Au5Ag2Al (Pbam, orthorhombic) / PBEsol / bulk modulus: 147 GPa